First-principles data

r²SCAN+SOC run on monoclinic Pd8AgGa2 in No. 12 finished: near-Fermi-level density of states (DOS, window half-width ≈ 0.4 eV) = 0.508 states/eV per atom
r2SCAN run on cubic ZnPb3Se4 in No. 221 finished: formation energy from the elements = -0.52 eV/atom
r2SCAN run on monoclinic K2SrThS4 in No. 10 finished: a-axis lattice constant = 7.401 angstrom, lattice constant b = 4.271 angstrom, unit-cell parameter c = 7.716 angstrom
HSE06 run on triclinic Ba2Sb3AsP2 in No. 1 finished: formation energy from the elements = -0.63 eV/atom
r2SCAN run on monoclinic Zr2TiC2(010) in No. 12, t_film = 7.0 Å finished: avg. NN distance rNN = 2.167 angstrom, distance between the top and bottom atomic planes of the slab = 4.750 angstrom, minimum atomic pair distance r_min = 2.067 angstrom
HISS run on orthorhombic Hf5ZrAlAs2 in No. 38 finished: near-Fermi-level density of states (DOS, window half-width ≈ 0.4 eV) = 0.240 states/eV per atom, energy of mixing ΔE_mix (reference states: Zr6AlAs2 and Hf6AlAs2, both in space group P-62m) = 14.40 meV per atom
LDA run on orthorhombic Ga6PAs3Sb2 in No. 21 finished: calculated HOMO-LUMO gap = 0.054 eV
BEEF-vdW run on Sr4Pd8Bi3Sb in Fmm2 (remark: doubtful: it includes the strain energy of another functional's geometry) finished: energy of mixing ΔE_mix (reference states: SrPd2Bi and SrPd2Sb, both in space group Pmmn) = 0.083 meV per atom